Calculated properties

formula & case & functional & remark & result \\
\hline
amorphous HfO$_{2}$ with 6.7 OH per 100 Å² of surface & reaction O-H* + Y(MeCp)3 → O-Y(MeCp)2* + MeCpH (Y(MeCp)3 = tris(methylcyclopentadienyl)yttrium) at a full inhibitor layer of (dimethylamino)trimethylsilane (bound by SiMe3(NMe2) + H* → SiC3H9* + C2H7N; 2.5 per nm²), less one molecule per cell,, 1.19 nm² cell, gas at 10 Pa & transition-state theory on optB88-vdW//r2SCAN+rVV10 & not checked against measurements; one patch of a glass that a learned potential made; with estimated vibrations & log10(r$_{net}$ / s⁻¹) per site at 150 °C, competing reactions neglected -2.3; log10(r$_{net}$ / s⁻¹) per site at 250 °C, competing reactions neglected -1.9; log10(r$_{net}$ / s⁻¹) per site at 350 °C, competing reactions neglected -2.1 \\
W (110), bare & H2O adsorbed on a full inhibitor layer of diethyl sulfide (bound by Et2S → C2H5S* + C2H5*; 2.7 per nm²), 1.48 nm² cell & r2SCAN+rVV10 & the reference surface relaxed to a lower form & shortest H–W distance between the molecule and the surface (H in the molecule, W in the surface) 2.96 Å; adsorbate net charge from Bader analysis -0.06 e \\
TiN(100) (clean surface) & reaction [C4H10O3P]* + Mo(CO)6 → [C4H10O3P]Mo(CO)5* + CO at a full inhibitor layer of butylphosphonic acid (bound by BuPO3H2 → PC4H10O3* + ½ H2; 5.6 per nm²), less one molecule per cell,, 1.78 nm² cell, gas at 10 Pa & transition-state theory on r2SCAN+rVV10 & not checked against measurements; from a constrained structure, not a true saddle; with estimated vibrations & log10 of the reactive sticking coefficient at 250 °C -37.5 \\
amorphous SiO$_{2}$ slab terminated by 4.1 F per nm² & reaction MoOCl4 → MoOCl3* + Cl*, 1.45 nm² cell, gas at 10 Pa & transition-state theory on HSE06-D3(BJ)//r2SCAN+rVV10 & r2SCAN+rVV10 missed its lab check on sticking probabilities; one patch of a glass that a learned potential made; the slab has a lower form; with estimated vibrations & log10(r$_{net}$ / s⁻¹) per site at 150 °C, competing reactions neglected -25.3; log10(r$_{net}$ / s⁻¹) per site at 250 °C, competing reactions neglected -20.7; log10(r$_{net}$ / s⁻¹) per site at 350 °C, competing reactions neglected -17.5; log10(r$_{net}$ / s⁻¹) per site at 450 °C, competing reactions neglected -15.2 \\
bare Ru(0001) & reaction [C4H9S]* + AlEt3 → Et* + [C4H9S]AlEt2 (AlEt3 = triethylaluminium) at a full inhibitor layer of butanethiol (bound by BuSH → C4H9S* + ½ H2; 5.7 per nm²), 1.57 nm² cell, gas at 10 Pa & transition-state theory on optB88-vdW//r2SCAN+rVV10 & not checked against measurements; from a constrained structure, not a true saddle; with estimated vibrations & Arrhenius activation energy of the surface reaction starting from the adsorbed state at 250 °C 3.49 eV; log10 of the rate constant from the adsorbed state in s⁻¹ at 250 °C -22.9; log10 of the reactive sticking coefficient at 250 °C -34.8 \\
Cu (111), bare & reaction HfCl4 → HfCl4* (between the inhibitors) at a full inhibitor layer of phenylphosphonic acid (bound by PhPO3H2 → PC6H6O3* + ½ H2; 4.7 per nm²), less one molecule per cell,, 1.48 nm² cell, gas at 10 Pa & transition-state theory on optB88-vdW//r2SCAN+rVV10 & not checked against measurements; from a constrained structure, not a true saddle; the inhibitors move aside, over an unknown barrier; the top may be a constrained point on the way into the layer; with estimated vibrations & Arrhenius activation energy of the surface reaction starting from the adsorbed state at 250 °C 0.43 eV; log10 of the rate constant from the adsorbed state in s⁻¹ at 250 °C 7.9; lg(k$_{rev}$/s⁻¹), T = 250 °C -5.2; log10 of the reactive sticking coefficient at 250 °C -2.6 \\